WFeNi$_6$ (space group P4/mmm, #123); r2SCAN meta-GGA; total magnetic moment per atom 0.68 μB/atom
full-Heusler MnCo$_2$Ge; TM; total magnetic moment per atom 1.25 μB/atom; vs measured: saturation moment per atom 1.33 μB (bulk)
Ni2Co3Ga (space group Cmmm); DFT (PBEsol); total magnetic moment per atom 0.86 μB/atom
MnNi$_2$ (space group C2/m, #12), +2.25% uniaxial strain along [010]; r2SCAN meta-GGA; total magnetic moment per atom 0.00 μB/atom
UCd (space group P4/mmm, #123); r2SCAN meta-GGA; total magnetic moment per atom 1.02 μB/atom
TiMnPd$_6$ (space group P4/mmm, #123), at 10 GPa; PBEsol+SOC; total magnetic moment per atom 0.52 μB/atom
Zr$_2$FeIr$_2$CoAl$_2$ (space group P-4m2, #115), +1% uniaxial strain along [001]; HSE06 hybrid DFT; total magnetic moment per atom 0.12 μB/atom
C$_{20}$H$_{14}$MnO$_{10}$ (space group P-1, #2); HSE06 hybrid DFT; total magnetic moment per atom 0.11 μB/atom
Rh5Ni4 (space group C2/m); DFT (PBEsol) (remark: doubtful); total magnetic moment per atom 0.25 μB/atom
Nd$_2$MnO$_4$ (space group I4/mmm, #139); DFT (PBEsol); total magnetic moment per atom 1.30 μB/atom
Co5PdAl6 (space group Cmmm); r2SCAN meta-GGA; total magnetic moment per atom 0.20 μB/atom
CaMn$_3$SiGe$_3$O$_{12}$ (space group R-3, #148); DFT (PBEsol) (remark: not the ground state); total magnetic moment per atom 0.75 μB/atom